- WSi2 (I4/mmm), C11b structure, in biaxial tension in (001), equal strains in the plane, free along its normal: PBEsol mean in-plane Cauchy stress at a biaxial strain of 0.8% 4.14 GPa, mean in-plane Cauchy stress at a biaxial strain of 2% 9.83 GPa, mean in-plane Cauchy stress at a biaxial strain of 4% 18.0 GPa, mean in-plane Cauchy stress at a biaxial strain of 6% 24.7 GPa, mean in-plane Cauchy stress at a biaxial strain of 8% 29.9 GPa, mean in-plane Cauchy stress at a biaxial strain of 10% 33.8 GPa
- Cu (Fm-3m), biaxial tension, εxx = εyy, σzz = 0, z ⊥ (110): RPBE (remark: past the first instability in r2SCAN) mean in-plane Cauchy stress at a biaxial strain of 20% 19.0 GPa, mean in-plane Cauchy stress at a biaxial strain of 22% 18.9 GPa, mean in-plane Cauchy stress at a biaxial strain of 24% 18.7 GPa, mean in-plane Cauchy stress at a biaxial strain of 26% 18.3 GPa
- C (Fd-3m), biaxial tension, εxx = εyy, σzz = 0, z ⊥ (111): r²SCAN mean in-plane Cauchy stress at a biaxial strain of 12% 87.4 GPa, mean in-plane Cauchy stress at a biaxial strain of 14% 92.6 GPa, mean in-plane Cauchy stress at a biaxial strain of 16% 95.9 GPa, mean in-plane Cauchy stress at a biaxial strain of 18% 97.8 GPa, mean in-plane Cauchy stress at a biaxial strain of 20% 98.4 GPa, mean in-plane Cauchy stress at a biaxial strain of 22% 97.9 GPa
- MoSi2 (I4/mmm), C11b structure, in biaxial tension in (100), equal strains in the plane, free along its normal: PBEsol mean in-plane Cauchy stress at a biaxial strain of 0.8% 3.95 GPa, mean in-plane Cauchy stress at a biaxial strain of 2% 9.33 GPa, mean in-plane Cauchy stress at a biaxial strain of 4% 17.0 GPa, mean in-plane Cauchy stress at a biaxial strain of 6% 22.8 GPa, mean in-plane Cauchy stress at a biaxial strain of 8% 26.9 GPa
- Ir (Fm-3m), biaxial tension, εxx = εyy, σzz = 0, z ⊥ (100): PBEsol (remark: past the first instability in r2SCAN) mean in-plane Cauchy stress at a biaxial strain of 8% 35.8 GPa, mean in-plane Cauchy stress at a biaxial strain of 10% 39.2 GPa, mean in-plane Cauchy stress at a biaxial strain of 11.1% 39.8 GPa, mean in-plane Cauchy stress at a biaxial strain of 12% 39.5 GPa, mean in-plane Cauchy stress at a biaxial strain of 12.5% 38.4 GPa, mean in-plane Cauchy stress at a biaxial strain of 13% 36.9 GPa
- O2 Si1 (P3121), alpha-quartz lattice, isotropic in-plane tensile strain on (11-20), stress-free in the perpendicular direction: r²SCAN mean in-plane Cauchy stress at a biaxial strain of 6.5% 8.36 GPa, mean in-plane Cauchy stress at a biaxial strain of 7% 9.48 GPa, mean in-plane Cauchy stress at a biaxial strain of 8% 11.7 GPa, mean in-plane Cauchy stress at a biaxial strain of 10% 15.9 GPa, mean in-plane Cauchy stress at a biaxial strain of 12% 20.1 GPa, mean in-plane Cauchy stress at a biaxial strain of 14% 24.0 GPa
- Si2 Ti1 (Fddd), C54 structure, axes b < a < c, in biaxial tension in (010), equal strains in the plane, free along its normal: PBEsol mean in-plane Cauchy stress at a biaxial strain of 0.8% 2.99 GPa, mean in-plane Cauchy stress at a biaxial strain of 2% 7.04 GPa, mean in-plane Cauchy stress at a biaxial strain of 4% 12.7 GPa, mean in-plane Cauchy stress at a biaxial strain of 6% 17.0 GPa, mean in-plane Cauchy stress at a biaxial strain of 8% 20.1 GPa
- Ge (Fd-3m), biaxial tension, εxx = εyy, σzz = 0, z ⊥ (100): PBEsol mean in-plane Cauchy stress at a biaxial strain of 0.8% 0.96 GPa, mean in-plane Cauchy stress at a biaxial strain of 2% 2.29 GPa, mean in-plane Cauchy stress at a biaxial strain of 4% 4.19 GPa, mean in-plane Cauchy stress at a biaxial strain of 6% 5.68 GPa, mean in-plane Cauchy stress at a biaxial strain of 8% 6.95 GPa, mean in-plane Cauchy stress at a biaxial strain of 10% 7.74 GPa
- Al2 O3 (R-3c), corundum prototype, stretched to equal strain along both in-plane axes of (11-20), perpendicular strain optimized: RPBE (remark: past the first instability in r2SCAN) mean in-plane Cauchy stress at a biaxial strain of 10% 26.5 GPa, mean in-plane Cauchy stress at a biaxial strain of 12% 26.8 GPa, mean in-plane Cauchy stress at a biaxial strain of 14% 25.9 GPa
- Rh (Fm-3m), in biaxial tension in (111), equal strains in the plane, free along its normal: r²SCAN (remark: run without spin, though a magnetic state lies lower at the highest stress; past the first instability in r2SCAN) mean in-plane Cauchy stress at a biaxial strain of 10% 31.8 GPa, mean in-plane Cauchy stress at a biaxial strain of 12% 33.2 GPa, mean in-plane Cauchy stress at a biaxial strain of 14% 33.5 GPa, mean in-plane Cauchy stress at a biaxial strain of 16% 32.6 GPa
- Al (Fm-3m), biaxial tension, εxx = εyy, σzz = 0, z ⊥ (111): r²SCAN mean in-plane Cauchy stress at a biaxial strain of 0.8% 1.29 GPa, mean in-plane Cauchy stress at a biaxial strain of 2% 2.94 GPa, mean in-plane Cauchy stress at a biaxial strain of 4% 5.09 GPa, mean in-plane Cauchy stress at a biaxial strain of 6% 6.71 GPa, mean in-plane Cauchy stress at a biaxial strain of 8% 7.72 GPa, mean in-plane Cauchy stress at a biaxial strain of 10% 8.29 GPa
- Ga1 N1 (P63mc), wurtzite phase, (11-20) biaxial tension, equal in-plane strains, zero stress normal to the plane: RPBE (remark: past the first instability in r2SCAN) mean in-plane Cauchy stress at a biaxial strain of 14% 27.1 GPa, mean in-plane Cauchy stress at a biaxial strain of 16% 26.9 GPa, mean in-plane Cauchy stress at a biaxial strain of 18% 25.6 GPa